{"compound": "Ba4Mn3CmO12", "space_group": "C2/m", "method": "r2SCAN+U", "energy above hull (E_hull) [meV atom⁻¹]": 0.0, "calculated density [g/cm^3]": 6.86, "total moment μ_tot [μB per formula unit]": 0.00, "formation energy per atom including spin-orbit coupling [eV/atom]": -2.709}
{"compound": "NiBaSi", "space_group": "#129", "method": "r2SCAN+rVV10", "zz component of the Ba electric-field-gradient tensor in its principal axis system [×10²¹ V/m²]": -10.2, "asymmetry parameter η of the Ba EFG tensor": 0.00, "magnitude of e²qQ/h at the Ba site [MHz]": 58.1, "highest pure quadrupole resonance frequency of barium [MHz]": 29.1, "zz component of the Ni electric-field-gradient tensor in its principal axis system [×10²¹ V/m²]": -0.51, "asymmetry parameter η of the Ni EFG tensor": 0.00}